{"compound": "the aqueous cleavage of the Ga-O bond of Ga(OH)2(H2O)-OSi(OH)3 (a cluster model of a silicate of Ga) by F⁻", "system": "3 further explicit waters, etchant at 1 mol/L, a path on which the metal first binds the new group", "method": "ωB97M-V/SMD//B3LYP-D4", "remark": "this method missed its lab check; includes the metal's uptake of water; the metal may hold too few waters; forms with a further bridge, which can be much lower, were left out", "Gibbs energy of the reactant complex relative to the separated reactants (25 °C) [kJ/mol]": -15.0, "Gibbs energy of the intermediate relative to the separated reactants (with the bond whole and a new group other than water on the metal, 25 °C) [kJ/mol]": -30.7, "Gibbs energy of the second transition state relative to the separated reactants (Ga-O breaks and 2 H transfers, 25 °C) [kJ/mol]": 23.5}